DFT results

DFT-r2SCAN gives Ba2SbCl [R-3m] a ρ_calc of 4.45 g/cc, an energy relative to competing phases of 57 meV/atom and a cohesive energy of 3.89 eV/atom. r2SCAN+D4 predicts that ScSI [Pmmn] has a ρ_calc of 3.77 g/cc and an energy relative to competing phases of -13 meV/atom. DFT-r2SCAN predicts that LiCu3Be2 [P4/mmm] has a ρ_calc of 5.63 g/cc, a cohesive energy of 3.54 eV/atom and a density of states at the Fermi level of 0.227 per eV per atom. Measurements on OsB2 (orthorhombic, Pmmn) find a density of 12.83 g/cm³ (theoretical density from lattice). DFT-r2SCAN predicts that OsB2 [P63/mmc] has a ρ_calc of 12.98 g/cc, a cohesive energy of 7.05 eV/atom and a density of states at the Fermi level of 0.312 per eV per atom. optB86b-vdW gives SbSiTe3 [R-3] a ρ_calc of 5.51 g/cc and an energy relative to competing phases of -38 meV/atom. r2SCAN+rVV10 gives AgTaS2 [P63/mmc] a ρ_calc of 7.86 g/cc, a cohesive energy of 5.32 eV/atom and a density of states at the Fermi level of 0.138 per eV per atom. DFT-r2SCAN predicts that ScZrB2 [R3m] has a ρ_calc of 4.73 g/cc, an energy relative to competing phases of 109 meV/atom, a cohesive energy of 6.21 eV/atom and a density of states at the Fermi level of 0.73 per eV per atom. DFT-r2SCAN predicts that TlNp2S6 [Immm] has a ρ_calc of 6.37 g/cc, an energy relative to competing phases of -1 meV/atom, a cohesive energy of 4.54 eV/atom and a density of states at the Fermi level of 0.51 per eV per atom. r2SCAN+rVV10 predicts that Re3Se4Cl [P-1] has a ρ_calc of 8.49 g/cc, an energy relative to competing phases of -35 meV/atom and a cohesive energy of 5.09 eV/atom. DFT-r2SCAN gives Eu3MgSi2O8 [P2_1/c] a ρ_calc of 6.19 g/cc, an energy relative to competing phases of -3 meV/atom and a cohesive energy of 6.08 eV/atom. DFT-r2SCAN predicts that Li2NiOsH6 [Fm-3m] has a ρ_calc of 5.95 g/cc, an energy relative to competing phases of 135 meV/atom and a cohesive energy of 3.16 eV/atom. r2SCAN+D4 predicts that As2SO6 [P2_12_12] has a ρ_calc of 3.63 g/cc and an energy relative to competing phases of -28 meV/atom. r2SCAN+rVV10 gives BeGa2Te4 [I-4] a ρ_calc of 5.52 g/cc, an energy relative to competing phases of -8 meV/atom and a cohesive energy of 3.26 eV/atom. r2SCAN+rVV10 predicts that FeAuSe2 [I-42d] has a ρ_calc of 7.37 g/cc and a cohesive energy of 3.68 eV/atom. DFT-r2SCAN predicts that YInO3 (yttrium indate) [R3c] has a ρ_calc of 6.15 g/cc and a cohesive energy of 5.82 eV/atom. DFT-r2SCAN gives PaB12 [Fm-3m] a ρ_calc of 5.69 g/cc, an energy relative to competing phases of -58 meV/atom, a cohesive energy of 6.51 eV/atom and a density of states at the Fermi level of 0.28 per eV per atom.